altaite (PbTe) by GW (G0W0@PBEsol) → calculated energy gap 1.05 eV [experimental value: band gap = 0.32 eV (rock salt, 300 K)]